DFT results

compound & symmetry & theory & remark & result \\
\hline
GaAlO$_3$ & R3m & MACE-MPA-0 (machine-learned potential) & - & C$_{44}$ 112.0 GPa; ν$_H$ 0.293; polycrystalline longitudinal sound velocity 8.235 km/s; transverse wave speed c$_T$ in a polycrystalline solid 4.459 km/s; Debye temperature from elastic wave velocities 692.0 K \\
Ca$_2$VInAl$_2$S$_8$ & P$\bar{4}$2m & HSE06 & - & C$_{44}$ 13.03 GPa; maximum site-projected spin moment 1.847 Bohr magnetons; ν$_H$ 0.294; polycrystalline longitudinal sound velocity 4.743 km/s; transverse wave speed c$_T$ in a polycrystalline solid 2.564 km/s; Debye temperature from elastic wave velocities 299.0 K \\
InAlPSb & P$\bar{4}$m2 & PET-MAD-S 1.6 (machine-learned potential) & - & C$_{44}$ 37.95 GPa; ν$_H$ 0.285; Vickers hardness (empirical model) 4.384 GPa; polycrystalline longitudinal sound velocity 4.639 km/s; transverse wave speed c$_T$ in a polycrystalline solid 2.544 km/s; Debye temperature from elastic wave velocities 280.6 K \\
CaAgGe & P6$_3$/mmc & PET-OMat-S (machine-learned potential) & - & C$_{44}$ 26.36 GPa; ν$_H$ 0.257; polycrystalline longitudinal sound velocity 3.978 km/s; transverse wave speed c$_T$ in a polycrystalline solid 2.274 km/s; Debye temperature from elastic wave velocities 267.5 K \\
Cd5SSeTe3 & R3m & PET-MAD-S 1.6 (machine-learned potential) & - & C$_{44}$ 11.60 GPa; ν$_H$ 0.355; polycrystalline longitudinal sound velocity 3.312 km/s; transverse wave speed c$_T$ in a polycrystalline solid 1.571 km/s; Debye temperature from elastic wave velocities 166.0 K \\
Y3PSb2 & P-3m1 & PET-OMAD-S (machine-learned potential) & - & C$_{44}$ 59.84 GPa; ν$_H$ 0.257; polycrystalline longitudinal sound velocity 4.661 km/s; transverse wave speed c$_T$ in a polycrystalline solid 2.665 km/s; Debye temperature from elastic wave velocities 296.8 K \\
Zr$_2$PbP & P6$_3$/mmc & PET-OMat-S (machine-learned potential) & - & C$_{44}$ 67.53 GPa; ν$_H$ 0.354; polycrystalline longitudinal sound velocity 4.091 km/s; transverse wave speed c$_T$ in a polycrystalline solid 1.947 km/s; Debye temperature from elastic wave velocities 233.0 K \\
ScMnC$_2$ & P4/nmm & HSE06 & doubtful & C$_{44}$ 3.52 GPa; ν$_H$ 0.349; polycrystalline longitudinal sound velocity 5.948 km/s; transverse wave speed c$_T$ in a polycrystalline solid 2.867 km/s; Debye temperature from elastic wave velocities 427.8 K \\